First-principles data

We ran ωB97M-V/SMD//B3LYP-D4 on the intermediate in the aqueous HF/H₃O⁺ etching of InN, modelled as In-N bond cleavage in the InF₂(H₂O)-NHIn(OH)₂(H₂O) cluster (3 further explicit waters, etchant at 1 mol/L, its parts already together, a path on which the metal first binds the new group; at this point: with the bond whole and a new group other than water on the metal) and found that its In-N Wiberg bond order (bond to the leaving group) is 0.46, its intrinsic atomic orbital charge on the central In is 1.62 e and its intrinsic atomic orbital charge on the leaving N is -0.99 e.